Calculated properties

| compound | case | method | remark | solution energy referenced to the isolated Al atom [eV] |
|---|---|---|---|---|
| an extra Al atom in organosilicate glass (SiCOH) with CH2 as a quarter of its bridges | charge +2, Fermi level at mid-gap, mean over cells' lowest sites | HSE06 on r²SCAN geometries | not checked against measurements; the glass is a bond-switching model | 0.50 |